Calculated properties

| formula | symmetry | case | theory | remark | result |
|---|---|---|---|---|---|
| pristine W(110) | - | full inhibitor layer of butylphosphonic acid (bound by BuPO3H2 → PC4H10O3* + ½ H2), inhibitor coverage 5.4 nm⁻² (molecules), 1.48 nm² cell | r2SCAN+rVV10 | its electronic state is in doubt | largest pinhole diameter after desorption of the least strongly bound molecule 0.1 Å |
| alpha-quartz silicon dioxide | No. 154 | complex formed by an As atom occupying a Si lattice site and a P atom occupying a Si lattice site, charge +1, spin 1/2, about C1 symmetry, nucleus: O with 1 P at 1.53 Å and 1 Si at 1.66 Å, 4.32 Å from the atom with the most spin | r2SCAN on HSE06 geometries | this charge is never the stable one; in a test radical the isotropic part was over 25% off the all-electron value | ¹⁷O isotropic hyperfine coupling constant -10.3 MHz; ¹⁷O anisotropic hfi parameter (A∥ − a)/2 -3.82 MHz |
| N dangling bond (backed by two Si) with added H near the interface of SiO2 on Si3N4 | - | depth in a-Si3N4 = 3.7 Å, relative to interface 2 | HISS | one site in one model; a lower structure may be missing; not checked against measurements | H binding energy at fixed charge state q = 0 (free-atom reference, positive = bound) 5.15 eV; H binding energy with E_F at midgap of a-Si3N4 (free-atom reference, positive = bound) 4.14 eV; binding energy E_b referenced to an isolated H atom, positive for a bound state, for the Fermi level at the conduction band minimum of amorphous Si3N4 1.50 eV |
| Ge–Si bond cleavage in Ge(SiH3)2(OH)-SiH3 (a cluster model of SiGe) by HF2⁻ in aqueous solution | - | direct mechanism with no adduct intermediate, 3 additional explicit waters, etchant concentration 1 mol/L | ωB97M-V/SMD//B3LYP-D4 | this method missed its lab check; a structure keeps a stray imaginary mode; ωB97M-V's barriers for Ge and SiGe are far above those from measured etch rates | overall free-energy barrier ΔG‡ (25 °C, largest climb from the reactants or any earlier minimum) 147.4 kJ mol⁻¹; log10 of the Eyring rate constant per bond (s⁻¹) at 25 °C and 1 M etchant -13.0; common logarithm of the per-bond second-order rate constant k_2 in L mol⁻¹ s⁻¹ (Eyring theory, 25 °C, infinite dilution) -13.0 |
| Hf–O bond cleavage in Hf(OH)3-OHf(OH)3 (a cluster model of HfO2) by HF2⁻ in aqueous solution | - | 1 further explicit water, etchant at 1 mol/L, a path on which the metal first binds the new group | ωB97M-V/C-PCM//B3LYP-D4 | this method missed its lab check; includes the metal's uptake of water; the metal may hold too few waters; with so few waters the separated reactants lie too high, so the etchant seems too reactive; forms with a further bridge, which can be much lower, were left out | relative Gibbs energy of the pre-reactive complex (25 °C, separated reactants as zero) -19.1 kJ mol⁻¹; ΔG of the first intermediate (bond unbroken, new non-aqua ligand on the metal) vs. separated reactants at 25 °C -105.6 kJ mol⁻¹; free energy of the second transition state (formation of the Hf–F bond) relative to the isolated reactants at 25 °C -86.1 kJ mol⁻¹; ΔG(IM2) relative to isolated reactants (bond unbroken, new metal-bound group other than H₂O, T = 25 °C) -181.2 kJ mol⁻¹; Gibbs energy ΔG of transition state 3 (hydrogen transfer step) with respect to infinitely separated reactants at 25 °C -130.5 kJ mol⁻¹; ΔG(separated reactants → Int3, 25 °C) with the bond unbroken and a new metal-bound group other than H₂O -191.6 kJ mol⁻¹ |
| gas-phase dissociative electron attachment e⁻ + GeHMe2 → GeHMe⁻ + CH3 | - | - | PBE0-D3(BJ)//ωB97X-D3(BJ) | not checked against measurements | 0 K thermochemical threshold energy 1.36 eV |
| amorphous SiO2 with an amorphous Al2O3 overlayer | - | Si atom (bonded to 3 O at 1.63 to 1.71 Å and 1 Al at 2.39 Å; 1.5 Å from the defect's centre; 0.3 Å into the amorphous Al2O3 from the interface) at an O vacancy (charge 0; 0.6 Å into the amorphous Al2O3 from the interface) in a stack | PBEsol ΔSCF on HSE06 geometries | atoms' shifts narrowly missed their lab check; one small model of the interface; the frozen core made Si's shifts 12% too large in test molecules | Si 2p core-level shift relative to the same atom in the defect-free structure -0.81 eV; initial-state term of ΔE_B(Si 2p) relative to the same atom in the defect-free model -0.30 eV; final-state relaxation contribution to the Si 2p BE shift vs. the same atom with no defect -0.51 eV |
| monoclinic ZrO2 | P21/c | vacancy of O next to a vacancy of Zr, charge -3, spin 1/2, on the O site with 3 Zr at a mean 2.09 Å, about C1 symmetry, nucleus: Zr with 6 O at 2.04 to 2.26 Å, with the most spin | PBEsol on HSE06 geometries | hardly checked against measurements for such a metal; the orbital term is left out, and may be large; the isotropic part lacks core polarization | ⁹¹Zr anisotropic hyperfine coupling constant b (A∥ = a + 2b) -15.0 MHz |